First-principles data

tetragonal Au4Pd4Zr (space group No. 139) by r2SCAN -> modulus of elasticity in shear 51 GPa, E 139 GPa
rhombohedral NbTaLi2O6 (space group No. 146), substitutional Tc on the Ta site (Tc_Ta) by the study of a defect (r²SCAN, against HSE06's band edges) -> defect formation energy (DFE) with EF at the center of the band gap, under defect-favoring growth conditions 0.42 eV
trigonal VMg2O3 (space group No. 164), (10-12) surface by r2SCAN (remark: on (10−12), next to V) -> r2SCAN activation energy for H2O dissociation from the gas phase 0.09 eV, energy barrier for H2O dissociation from the molecularly adsorbed state (r²SCAN) 0.81 eV, DFT-r2SCAN transition-state energy for bond cleavage in H2O 0.09 eV, r2SCAN dissociative adsorption energy of H2O (adjacent fragments) -1.40 eV
trigonal Th2AsON (space group No. 156) by HSE06 with spin-orbit coupling where it matters, over all directions -> electron effective mass m* 0.77 m_0